{"compound": "In4BSb5", "space_group": "Imm2", "system": "+1% biaxial strain in the (001) plane, other dimensions held", "method": "r2SCAN", "mean NN distance [Å]": 2.637, "min. In–1NN distance [Å]": 2.808, "maximum first-shell In–neighbour separation r_max [Å]": 2.867}
{"compound": "MgZn2S2Se", "space_group": "P3m1", "system": "on the lattice of CdZn2S2Se", "method": "r2SCAN", "mean NN distance [Å]": 2.414, "average Mg-site bond length (4 nearest neighbors) [Å]": 2.463}
{"compound": "KHS", "space_group": "P21/m", "system": "+2.4% biaxial strain in the (001) plane, other dimensions held", "method": "r2SCAN", "mean NN distance [Å]": 1.885, "min. H–1NN distance [Å]": 1.345, "maximum first-shell H–neighbour separation r_max [Å]": 1.345}
{"compound": "TaNi2Cu", "space_group": "I-4m2", "system": "on the lattice of ZrNi2Cu", "method": "r2SCAN", "mean NN distance [Å]": 2.590, "average Ta-site bond length (12 nearest neighbors) [Å]": 2.659}
{"compound": "Mo2PtAu", "space_group": "Cmmm", "system": "on the lattice of Nb2PtAu", "method": "r2SCAN", "mean NN distance [Å]": 2.824, "average Mo-site bond length (12 nearest neighbors) [Å]": 2.871}
{"compound": "VMoN2", "space_group": "Pnnm", "system": "on the lattice of NbMoN2", "method": "PBEsol", "mean NN distance [Å]": 2.172, "average V-site bond length (6 nearest neighbors) [Å]": 2.183}
{"compound": "BeSiB", "space_group": "F-43m", "system": "on the lattice of BeAlB", "method": "r2SCAN", "mean NN distance [Å]": 2.143, "average Si-site bond length (4 nearest neighbors) [Å]": 2.143}
{"compound": "Sc3Cu4Si2", "space_group": "P-62m", "system": "on the lattice of Sc3Zn4Si2", "method": "r2SCAN", "mean NN distance [Å]": 2.565, "average distance from the Cu site to its first coordination shell [Å]": 2.789}
{"compound": "In3BN2As2", "space_group": "Cm", "system": "on the lattice of Ga3BN2As2", "method": "r2SCAN", "mean NN distance [Å]": 1.900, "average distance from the In site to its first coordination shell [Å]": 2.077}
{"compound": "ZnSnO3", "space_group": "Amm2", "system": "on the lattice of ZnGeO3", "method": "HSE06", "mean NN distance [Å]": 1.898, "average Sn-site bond length (4 nearest neighbors) [Å]": 1.891}
{"compound": "WRu2Cu", "space_group": "P4/mmm", "system": "on the lattice of WPt2Cu", "method": "PBEsol", "mean NN distance [Å]": 2.682, "average Ru-site bond length (12 nearest neighbors) [Å]": 2.718}
{"compound": "BaAsH", "space_group": "R3m", "system": "on the lattice of BaPH", "method": "r2SCAN", "mean NN distance [Å]": 1.978, "average distance from the As site to its first coordination shell [Å]": 1.543}